First-principles data

crystal; space group; theory; optical reflectivity R at 450 nm [%]; optical reflectivity R at 550 nm [%]; optical reflectivity R at 633 nm [%]; optical reflectivity R at 650 nm [%]
Mg6Cd2Ga; P-62m; r2SCAN meta-GGA; 83; 82; 81; 81
Y2PdGe; Amm2; r2SCAN meta-GGA; 46; 48; 48; 46
YbCo4P12; Im-3; r2SCAN meta-GGA; 49; 44; 39; 37
Ti10GaSb6; P-31m; r2SCAN meta-GGA; 40; 49; 50; 51
HgGaBr; P3m1; r2SCAN+rVV10; 43; 41; 37; 37
Sr2Au4In3; Cmce; r2SCAN meta-GGA; 72; 75; 76; 76
K3Ag2SnCl9; P-3m1; r2SCAN+rVV10; 13; 12; 11; 12
SrCaGa2Al2; P-3m1; r2SCAN meta-GGA; 38; 44; 54; 54